Crystal  Symmetry  Case  experimental value  Method  Remark  Result
Hf3O3N2  Cm  Nb on the Hf site (Nb_Hf), site 2a at 0.05 0 0.68  -  r2SCAN with HSE06 band edges  -  number of unpaired electrons in the +1 charge state 0.00; number of unpaired electrons in the 0 charge state 1; number of unpaired electrons in the -1 charge state 2; number of unpaired electrons in the -3 charge state 0.00
SrAu2SiSe4  I222  (001)-oriented surface, terminated by 2 Se over SrAu2Si  -  r2SCAN+rVV10  -  displacement of surface selenium atoms away from the middle of the slab -0.01 Å
β-Li3TaO4  C2/c  interstitial Ta, in the growth that favours it most  -  r2SCAN with HSE06 band edges  -  defect formation energy at the valence band maximum (q = -2) 15.52 eV; defect formation energy at the valence band maximum (q = -3) 21.33 eV
Rh3Te2  Cmcm  (100) surface, ending in Rh3Te2 over Rh3Te2  -  DFT-r2SCAN  -  E_vac − EF 4.73 eV
CuC5N2H5I  P-1  (011)-oriented surface, terminated by H over H and H, from the bulk band edges  -  r2SCAN+rVV10  -  CBM depth below vacuum 3.75 eV
NdCuSi  P63/mmc  (10-12) surface, ending in CuSi over 2 Nd  -  DFT-r2SCAN  -  isotropic surface stress f (tensile positive) 0.7 N/m
γ-Ni31Si12  -  (0001)-oriented surface, terminated by 3 Ni over Ni  -  DFT-r2SCAN  -  E_vac − EF 4.45 eV
Si  Fd-3m  interstitial B diffusion, diamond-cubic, singly positive  -  DFT-HSE06  -  ΔEm for 3D migration 0.75 eV
tetragonal Ba2YCu3O6  P4/mmm  (103) surface, ending in O over O and O  -  DFT-r2SCAN  -  isotropic surface stress f (tensile positive) 0.8 N/m
Ta6MoIr  I4/mmm  (101)-oriented surface, terminated by a half layer of Ta over Ir  -  DFT-r2SCAN  -  E_vac − EF 4.29 eV
Ba3ZnO4  R-3c  (0001) surface, ending in half a plane of O over Ba3ZnO3  -  DFT-r2SCAN  -  empty surface state depth below EC 0.37 eV; isotropic surface stress f (tensile positive) 0.5 N/m
AuCu3-type ScIn3  -  (110)-oriented surface, terminated by a half layer of ScIn over 2 In  -  DFT-r2SCAN  -  isotropic surface stress f (tensile positive) 1.9 N/m
KNdGeS4  P21  (10-1)-oriented surface, terminated by Nd over S, from the bulk band edges  -  DFT-HSE06  4f levels left out  VBM depth below vacuum 5.72 eV
SrTiO3  P21/m  (001)-oriented surface, terminated by O over Sr, from the bulk band edges  SrTiO3 (Pm-3m): electron affinity 3.9 eV  DFT-HSE06  -  CBM depth below vacuum 1.04 eV
BiIn2S4  Imma  (110)-oriented surface, terminated by a half layer of S over BiInS2  -  r2SCAN+rVV10  -  E_vac − EF 4.15 eV
Zn2GaO2N  Cmc21  C on the O site (C_O)  -  r2SCAN with HSE06 band edges  further charges may be stable  emission linewidth at room temperature for electron capture by the +1 charge state 0.42 eV